Relaxed structures from a DFT study of a Ga vacancy near the interface of pseudomorphic Al0.25Ga0.75N on GaN(0001)

They can include metastable forms and reference structures, such as a clean host or a free molecule. Learned potentials proposed many of the starting structures, and made any amorphous part.

A periodic cell (Al40Ga279N320, charge -1, net moment 2 μB), relaxed in HSE06:
639
Lattice="12.7344 11.0283 0 -12.7344 11.0283 0 0 0 25.7721" pbc="T T T"
N -0.001 1.84 0.712
N -4.778 4.594 0.713
N -1.591 4.594 0.713
N 1.589 4.594 0.712
N 4.776 4.594 0.709
N -6.368 7.352 0.668
N -3.185 7.354 0.712
N -0.001 7.352 0.668
N 3.182 7.355 0.711
N 6.366 7.353 0.664
N -11.142 10.108 0.711
N -7.962 10.108 0.712
N -4.775 10.108 0.711
N -1.595 10.108 0.711
N 1.592 10.108 0.711
N 4.772 10.108 0.71
N 7.96 10.108 0.71
N 11.14 10.108 0.71
N -9.552 12.866 0.667
N -6.368 12.869 0.709
N -3.185 12.866 0.664
N -0.001 12.869 0.71
N 3.182 12.867 0.667
N 6.366 12.869 0.712
N 9.55 12.866 0.667
N -4.778 15.622 0.707
N -1.591 15.622 0.707
N 1.589 15.622 0.71
N 4.776 15.622 0.712
N -3.185 18.383 0.707
N -0.001 18.381 0.665
N 3.182 18.383 0.711
Ga -3.185 3.67 1.337
Ga -0.001 3.676 1.349
Ga 3.183 3.671 1.335
Ga -4.781 6.436 1.337
Ga -1.588 6.436 1.337
Ga 1.586 6.436 1.336
Ga 4.78 6.436 1.334
Ga -9.552 9.19 1.349
Ga -6.368 9.185 1.336
Ga -3.185 9.191 1.349
Ga -0.001 9.185 1.336
Ga 3.183 9.191 1.348
Ga 6.366 9.185 1.334
Ga 9.55 9.19 1.347
Ga -11.139 11.95 1.336
Ga 7.963 11.95 1.335
Ga 11.137 11.949 1.336
Ga -7.964 11.95 1.335
Ga -4.771 11.951 1.334
Ga -1.598 11.951 1.334
Ga 1.595 11.951 1.335
Ga 4.769 11.95 1.336
Ga -6.368 14.705 1.346
Ga -3.185 14.699 1.332
Ga -0.002 14.705 1.347
Ga 3.182 14.699 1.336
Ga 6.366 14.704 1.349
Ga -4.781 17.464 1.332
Ga -1.589 17.464 1.333
Ga 1.585 17.464 1.335
Ga 4.779 17.464 1.336
Ga -0.001 20.213 1.335
N -3.185 3.674 3.293
N -0.001 3.676 3.301
N 3.183 3.674 3.292
N -4.778 6.434 3.293
N -1.591 6.434 3.293
N 1.589 6.434 3.292
N 4.776 6.434 3.29
N -9.552 9.19 3.3
N -6.369 9.188 3.292
N -3.185 9.19 3.3
N -0.001 9.188 3.292
N 3.182 9.191 3.299
N 6.366 9.189 3.29
N 9.55 9.191 3.297
N -11.142 11.948 3.292
N -7.962 11.948 3.292
N -4.775 11.948 3.29
N -1.595 11.948 3.29
N 1.592 11.949 3.291
N 4.772 11.949 3.292
N 7.96 11.948 3.292
N 11.14 11.948 3.292
N -6.368 14.705 3.297
N -3.185 14.703 3.288
N -0.001 14.705 3.297
N 3.182 14.702 3.292
N 6.366 14.704 3.301
N -4.778 17.463 3.288
N -1.591 17.463 3.288
N 1.589 17.463 3.291
N 4.776 17.462 3.293
N -0.001 20.217 3.291
Ga -0.001 1.836 3.932
Ga -4.776 4.595 3.932
Ga -1.594 4.595 3.932
Ga 1.592 4.596 3.931
Ga 4.775 4.596 3.93
Ga -6.369 7.352 3.935
Ga -3.185 7.351 3.932
Ga -0.001 7.353 3.935
Ga 3.183 7.352 3.93
Ga 6.367 7.352 3.932
Ga -11.145 10.109 3.932
Ga -7.959 10.11 3.931
Ga -4.777 10.11 3.93
Ga -1.592 10.111 3.931
Ga 1.59 10.111 3.931
Ga 4.775 10.11 3.931
Ga 7.957 10.109 3.93
Ga 11.142 10.109 3.931
Ga -9.552 12.866 3.934
Ga -6.368 12.866 3.93
Ga -3.184 12.867 3.932
Ga -0.002 12.866 3.93
Ga 3.182 12.866 3.935
Ga 6.366 12.865 3.932
Ga 9.549 12.865 3.935
Ga -4.775 15.624 3.928
Ga -1.594 15.624 3.929
Ga 1.59 15.624 3.931
Ga 4.773 15.623 3.932
Ga -3.185 18.379 3.929
Ga -0.002 18.38 3.934
Ga 3.182 18.379 3.932
N -0.001 1.837 5.887
N -4.776 4.595 5.887
N -1.593 4.595 5.887
N 1.591 4.595 5.886
N 4.775 4.595 5.884
N -6.369 7.352 5.888
N -3.185 7.351 5.887
N -0.001 7.352 5.888
N 3.182 7.353 5.884
N 6.366 7.353 5.883
N -11.144 10.109 5.887
N -7.96 10.109 5.886
N -4.777 10.109 5.884
N -1.593 10.11 5.885
N 1.59 10.11 5.886
N 4.774 10.11 5.885
N 7.958 10.109 5.884
N 11.142 10.109 5.885
N -9.552 12.866 5.887
N -6.368 12.867 5.884
N -3.184 12.867 5.883
N -0.001 12.867 5.884
N 3.182 12.866 5.888
N 6.366 12.865 5.887
N 9.55 12.865 5.889
N -4.776 15.624 5.88
N -1.593 15.624 5.881
N 1.59 15.624 5.885
N 4.774 15.623 5.887
N -3.185 18.38 5.881
N -0.001 18.381 5.886
N 3.182 18.38 5.886
Ga -3.185 3.675 6.526
Ga 0 3.676 6.525
Ga 3.184 3.677 6.524
Ga -4.776 6.433 6.525
Ga -1.593 6.433 6.525
Ga 1.592 6.434 6.525
Ga 4.775 6.435 6.523
Ga -9.552 9.19 6.526
Ga -6.368 9.191 6.525
Ga -3.184 9.191 6.525
Ga -0.001 9.192 6.526
Ga 3.182 9.191 6.525
Ga 6.367 9.19 6.526
Ga 9.549 9.188 6.527
Ga -11.143 11.947 6.526
Ga -7.959 11.948 6.524
Ga -4.775 11.948 6.523
Ga -1.593 11.949 6.526
Ga 1.588 11.948 6.527
Ga 4.774 11.947 6.526
Ga 7.957 11.945 6.527
Ga 11.142 11.945 6.526
Ga -6.365 14.706 6.526
Ga -3.185 14.706 6.525
Ga -0.004 14.705 6.526
Ga 3.18 14.705 6.526
Ga 6.365 14.703 6.526
Ga -4.775 17.461 6.525
Ga -1.595 17.461 6.526
Ga 1.589 17.461 6.526
Ga 4.773 17.461 6.526
Ga -0.002 20.218 6.526
N -3.185 3.675 8.48
N 0 3.676 8.482
N 3.182 3.676 8.477
N -4.776 6.432 8.479
N -1.593 6.432 8.479
N 1.591 6.433 8.479
N 4.773 6.436 8.472
N -9.552 9.19 8.482
N -6.368 9.19 8.479
N -3.184 9.189 8.48
N -0.002 9.191 8.479
N 3.181 9.192 8.48
N 6.366 9.191 8.476
N 9.549 9.19 8.479
N -11.142 11.947 8.48
N -7.96 11.946 8.477
N -4.775 11.945 8.472
N -1.593 11.947 8.476
N 1.588 11.949 8.479
N 4.773 11.948 8.479
N 7.957 11.946 8.48
N 11.142 11.946 8.48
N -6.365 14.706 8.48
N -3.185 14.705 8.472
N -0.003 14.705 8.479
N 3.181 14.705 8.479
N 6.366 14.704 8.482
N -4.776 17.462 8.472
N -1.594 17.462 8.473
N 1.59 17.461 8.478
N 4.774 17.461 8.479
N -0.001 20.219 8.479
Ga -0.001 1.835 9.119
Ga -4.776 4.594 9.118
Ga -1.594 4.595 9.118
Ga 1.594 4.596 9.118
Ga 4.775 4.6 9.112
Ga -6.369 7.352 9.116
Ga -3.184 7.351 9.118
Ga -0.001 7.353 9.116
Ga 3.185 7.352 9.119
Ga 6.37 7.35 9.122
Ga -11.146 10.109 9.119
Ga -7.958 10.11 9.118
Ga -4.776 10.112 9.118
Ga -1.592 10.114 9.12
Ga 1.589 10.112 9.12
Ga 4.777 10.109 9.121
Ga 7.957 10.105 9.124
Ga 11.14 10.106 9.122
Ga -9.549 12.867 9.117
Ga -6.364 12.865 9.112
Ga -3.185 12.871 9.121
Ga -0.006 12.868 9.124
Ga 3.18 12.867 9.117
Ga 6.366 12.863 9.12
Ga 9.549 12.863 9.117
Ga -4.766 15.63 9.131
Ga -1.599 15.625 9.128
Ga 1.587 15.623 9.122
Ga 4.771 15.623 9.119
Ga -3.187 18.376 9.128
Ga -0.006 18.378 9.119
Ga 3.18 18.378 9.119
N 0.001 1.835 11.075
N -4.774 4.595 11.074
N -1.595 4.595 11.074
N 1.595 4.597 11.074
N 4.771 4.603 11.064
N -6.368 7.35 11.069
N -3.184 7.346 11.074
N -0.002 7.351 11.068
N 3.179 7.353 11.073
N 6.36 7.353 11.058
N -11.144 10.112 11.075
N -7.956 10.11 11.074
N -4.779 10.106 11.073
N -1.591 10.109 11.073
N 1.586 10.113 11.074
N 4.775 10.114 11.073
N 7.955 10.108 11.077
N 11.144 10.111 11.074
N -9.547 12.868 11.071
N -6.364 12.86 11.064
N -3.188 12.861 11.058
N -0.006 12.866 11.077
N 3.18 12.868 11.069
N 6.366 12.863 11.075
N 9.55 12.865 11.07
N -4.766 15.63 11.074
N -1.597 15.629 11.066
N 1.591 15.626 11.074
N 4.772 15.624 11.074
N -3.183 18.376 11.066
N 0 18.383 11.068
N 3.183 18.378 11.074
Ga -3.184 3.671 11.713
Ga 0.001 3.675 11.7
Ga 3.191 3.679 11.712
Ga -4.778 6.432 11.712
Ga -1.59 6.433 11.712
Ga 1.59 6.436 11.712
Ga 4.783 6.442 11.71
Ga -9.551 9.19 11.7
Ga -6.366 9.187 11.713
Ga -3.182 9.189 11.701
Ga -0.002 9.189 11.713
Ga 3.182 9.195 11.701
Ga 6.366 9.178 11.724
Ga 9.548 9.176 11.714
Ga -11.138 11.949 11.714
Ga 4.769 11.949 11.714
Ga 7.959 11.942 11.716
Ga 11.14 11.945 11.714
Ga -7.953 11.951 11.712
Ga -4.765 11.951 11.71
Ga -1.605 11.955 11.723
Ga 1.586 11.953 11.716
Ga -6.344 14.719 11.662
Ga -0.016 14.711 11.714
Ga 3.177 14.704 11.714
Ga 6.365 14.702 11.702
Ga -1.599 17.459 11.719
Ga 1.584 17.462 11.714
Ga 4.775 17.461 11.713
Ga -0.003 20.214 11.714
Ga -3.191 14.706 11.789
Ga -4.779 17.457 11.789
N -0.001 3.678 13.649
N -9.55 9.189 13.649
N -3.182 9.175 13.65
N -6.579 14.582 13.573
N 6.369 14.706 13.65
N -3.184 3.641 13.674
N 3.177 3.647 13.676
N -4.806 6.446 13.674
N -1.562 6.445 13.674
N 1.56 6.45 13.674
N 4.791 6.471 13.673
N -6.366 9.148 13.674
N 0.005 9.141 13.673
N 3.173 9.2 13.65
N 6.335 9.196 13.68
N 9.568 9.213 13.656
N -4.736 11.942 13.673
N -1.606 11.919 13.68
N -11.106 11.968 13.675
N -7.986 11.953 13.676
N 1.62 11.967 13.675
N 4.737 11.982 13.674
N 7.988 11.969 13.675
N 11.119 11.974 13.674
N -3.064 14.572 13.652
N 0.024 14.711 13.656
N 3.189 14.677 13.674
N -1.559 17.483 13.674
N 1.564 17.485 13.674
N 4.806 17.479 13.674
N -4.83 17.635 13.652
N 0.006 20.188 13.675
Ga 0.004 1.842 14.288
Ga -4.777 4.591 14.289
Ga -1.592 4.591 14.289
Ga 1.585 4.598 14.288
Ga 4.754 4.644 14.306
Al -6.367 7.348 14.275
Ga -3.184 7.346 14.29
Al 0 7.347 14.276
Ga 3.178 7.368 14.288
Al 6.384 7.366 14.265
Ga -11.14 10.108 14.288
Ga -7.96 10.099 14.288
Ga -4.766 10.097 14.289
Ga -1.587 10.091 14.291
Ga 1.585 10.114 14.288
Ga 4.761 10.127 14.29
Ga 7.96 10.098 14.28
Ga 11.143 10.112 14.288
Ga -6.337 12.823 14.306
Al -9.542 12.87 14.275
Al -3.166 12.876 14.265
Ga -0.014 12.877 14.28
Al 3.176 12.875 14.275
Ga 6.366 12.867 14.287
Al 9.551 12.864 14.274
Ga -1.638 15.608 14.269
Ga 1.59 15.626 14.288
Ga 4.778 15.622 14.289
Ga -3.222 18.353 14.269
Al -0.011 18.377 14.273
Ga 3.181 18.381 14.288
N 0.003 1.876 16.248
N -4.806 4.576 16.248
N -1.563 4.576 16.248
N 1.557 4.579 16.248
N -6.367 7.349 16.172
N -0.002 7.348 16.173
N -3.185 7.381 16.248
N 3.178 7.391 16.25
N 6.35 7.37 16.177
N -11.109 10.093 16.247
N -7.989 10.086 16.247
N -4.745 10.085 16.25
N 1.617 10.093 16.248
N 7.987 10.095 16.246
N 11.118 10.099 16.25
N -3.179 12.844 16.177
N -9.549 12.867 16.173
N -0.002 12.901 16.247
N 3.18 12.871 16.173
N 6.366 12.903 16.247
N 9.551 12.868 16.172
N -1.55 15.611 16.246
N 1.567 15.61 16.25
N 4.808 15.607 16.248
N -3.175 18.427 16.247
N 0.002 18.384 16.173
N 3.185 18.415 16.248
N 4.793 4.585 16.252
N -1.621 10.078 16.252
N 4.734 10.103 16.252
N -6.368 12.888 16.252
N -4.812 15.604 16.487
Ga -3.185 3.666 16.849
Al -0.002 3.676 16.846
Ga 3.173 3.668 16.85
Ga -4.784 6.434 16.849
Ga -1.585 6.435 16.85
Ga 1.584 6.439 16.85
Al -9.552 9.188 16.845
Ga -6.366 9.178 16.849
Al -3.183 9.185 16.846
Al 3.179 9.195 16.846
Ga 6.36 9.194 16.844
Al 9.553 9.194 16.836
Ga -7.971 11.941 16.849
Ga -1.594 11.941 16.845
Ga -11.135 11.951 16.847
Ga 1.595 11.955 16.845
Ga 4.764 11.958 16.849
Ga 7.965 11.95 16.844
Ga 11.137 11.953 16.848
Ga -3.146 14.674 16.813
Al 0.002 14.707 16.836
Ga 3.183 14.699 16.849
Al 6.367 14.704 16.845
Ga -4.783 17.511 16.813
Ga -1.589 17.465 16.837
Ga 1.582 17.467 16.847
Ga 4.781 17.465 16.849
Ga 0 20.21 16.846
Ga 4.782 6.45 16.853
Ga 0 9.178 16.85
Ga -4.759 11.946 16.853
Al -6.414 14.678 16.851
N -0.002 3.677 18.74
N -9.552 9.19 18.739
N -3.185 9.187 18.741
N 3.181 9.192 18.741
N 9.551 9.196 18.735
N -6.381 14.697 18.745
N 0.003 14.704 18.736
N 6.367 14.705 18.739
N -3.185 3.639 18.808
N 3.18 3.638 18.808
N -4.809 6.451 18.809
N -1.56 6.451 18.809
N 1.558 6.451 18.809
N 4.804 6.454 18.812
N -6.368 9.151 18.809
N 0 9.15 18.81
N 6.364 9.159 18.808
N -11.111 11.966 18.807
N -7.994 11.963 18.808
N -4.744 11.962 18.812
N -1.622 11.961 18.808
N 1.624 11.966 18.807
N 4.741 11.97 18.809
N 7.991 11.969 18.806
N 11.11 11.969 18.808
N -3.178 14.661 18.8
N 3.184 14.668 18.809
N -4.811 17.489 18.8
N -1.559 17.482 18.805
N 1.559 17.481 18.808
N 4.807 17.48 18.808
N 0 20.183 18.807
Ga -0.001 1.846 19.41
Ga -4.783 4.59 19.41
Ga -1.587 4.591 19.411
Ga 1.582 4.592 19.411
Ga 4.775 4.595 19.413
Al -6.368 7.351 19.41
Ga -3.185 7.358 19.411
Al -0.001 7.351 19.411
Ga 3.181 7.362 19.411
Al 6.366 7.356 19.404
Ga -11.137 10.105 19.409
Ga -7.967 10.102 19.411
Ga -4.769 10.102 19.411
Ga -1.598 10.104 19.41
Ga 1.597 10.107 19.41
Ga 4.767 10.108 19.409
Ga 7.965 10.107 19.405
Ga 11.135 10.106 19.406
Al -9.552 12.866 19.409
Ga -6.368 12.867 19.413
Al -3.182 12.865 19.404
Ga -0.001 12.875 19.406
Al 3.182 12.868 19.408
Ga 6.367 12.874 19.409
Al 9.55 12.866 19.408
Ga -4.779 15.622 19.388
Ga -1.585 15.62 19.399
Ga 1.584 15.62 19.407
Ga 4.781 15.619 19.41
Ga -3.184 18.39 19.399
Al -0.002 18.381 19.405
Ga 3.182 18.387 19.409
N -6.368 7.351 21.301
N -0.001 7.351 21.302
N 6.365 7.354 21.297
N -9.552 12.866 21.3
N -3.184 12.865 21.297
N 3.182 12.867 21.3
N 9.55 12.867 21.3
N 0 18.381 21.298
N 0 1.876 21.37
N -4.809 4.576 21.37
N -1.561 4.576 21.37
N 1.558 4.576 21.371
N 4.805 4.577 21.371
N -3.185 7.388 21.371
N 3.181 7.391 21.371
N -11.111 10.091 21.369
N -7.992 10.09 21.37
N -4.744 10.089 21.371
N -1.625 10.089 21.37
N 1.622 10.091 21.37
N 4.741 10.092 21.369
N 7.99 10.092 21.367
N 11.11 10.092 21.368
N -6.369 12.902 21.371
N -0.001 12.904 21.368
N 6.366 12.904 21.369
N -4.809 15.605 21.357
N -1.56 15.605 21.364
N 1.559 15.605 21.368
N 4.807 15.605 21.37
N -3.185 18.419 21.364
N 3.183 18.418 21.369
Ga -3.185 3.667 21.972
Al -0.001 3.676 21.973
Ga 3.182 3.667 21.972
Ga -4.784 6.437 21.972
Ga -1.585 6.437 21.973
Ga 1.583 6.438 21.972
Ga 4.782 6.44 21.97
Al -9.552 9.19 21.973
Ga -6.368 9.181 21.972
Al -3.184 9.189 21.973
Ga -0.001 9.182 21.971
Al 3.182 9.192 21.972
Ga 6.366 9.183 21.968
Al 9.55 9.19 21.968
Ga -11.136 11.951 21.971
Ga -7.968 11.951 21.972
Ga -4.767 11.951 21.97
Ga -1.6 11.952 21.968
Ga 1.597 11.953 21.97
Ga 4.766 11.952 21.97
Ga 7.965 11.951 21.97
Ga 11.134 11.951 21.97
Al -6.366 14.705 21.967
Ga -3.185 14.697 21.962
Al -0.002 14.705 21.968
Ga 3.182 14.696 21.97
Al 6.366 14.704 21.973
Ga -4.783 17.465 21.962
Ga -1.586 17.466 21.965
Ga 1.582 17.466 21.969
Ga 4.781 17.465 21.971
Ga -0.001 20.21 21.969
N -3.185 3.637 23.93
N 3.182 3.636 23.929
N -0.001 3.676 23.867
N -4.811 6.453 23.93
N -1.559 6.453 23.93
N 1.556 6.453 23.93
N 4.808 6.453 23.928
N -9.552 9.19 23.867
N -6.368 9.15 23.93
N -3.185 9.19 23.867
N -0.001 9.15 23.929
N 3.182 9.191 23.866
N 6.366 9.151 23.927
N 9.55 9.191 23.863
N -11.109 11.967 23.929
N -7.995 11.967 23.929
N -4.742 11.967 23.928
N -1.627 11.967 23.927
N 1.625 11.967 23.928
N 4.74 11.968 23.928
N 7.992 11.968 23.928
N 11.107 11.967 23.928
N -6.368 14.705 23.862
N -3.185 14.665 23.923
N -0.001 14.705 23.864
N 3.183 14.665 23.928
N 6.366 14.705 23.867
N -4.811 17.481 23.923
N -1.559 17.482 23.924
N 1.556 17.481 23.928
N 4.809 17.481 23.929
N -0.001 20.179 23.927
Ga -0.001 1.843 24.531
Ga -4.781 4.592 24.531
Ga -1.589 4.592 24.532
Ga 1.586 4.593 24.531
Ga 4.78 4.593 24.528
Al -6.369 7.352 24.541
Ga -3.185 7.357 24.531
Al -0.001 7.352 24.54
Ga 3.183 7.358 24.53
Al 6.367 7.352 24.536
Ga -11.14 10.106 24.53
Ga -7.965 10.107 24.531
Ga -4.772 10.107 24.53
Ga -1.597 10.107 24.53
Ga 1.595 10.107 24.53
Ga 4.77 10.107 24.529
Ga 7.962 10.107 24.528
Ga 11.137 10.106 24.529
Al -9.552 12.866 24.54
Ga -6.368 12.872 24.528
Al -3.184 12.867 24.536
Ga -0.001 12.872 24.528
Al 3.182 12.867 24.539
Ga 6.366 12.871 24.53
Al 9.55 12.866 24.54
Ga -4.78 15.621 24.526
Ga -1.589 15.621 24.525
Ga 1.586 15.621 24.529
Ga 4.778 15.621 24.531
Ga -3.185 18.385 24.525
Al -0.002 18.38 24.537
Ga 3.182 18.385 24.53
